{"formula": "isolated Ni adatom on strained Pt(111) (in-plane εxx = εyy = −3%)", "xc": "r²SCAN+rVV10", "nearest Pt neighbor distance at the minimum-energy binding site [Å]": 2.43, "height h at the preferred adsorption site, above the top atom of the clean surface [Å]": 1.91, "Bader charge at the most stable site [e]": 0.55, "absolute Hirshfeld spin moment of the adatom at its most stable site [μ_B]": 1.31, "ΔE_hcp-fcc [eV]": 0.025}